With r²SCAN, we obtain for hexagonal Y₇Ni₃ (space group P6₃mc) a Ni magnetic moment of 0.05 μB.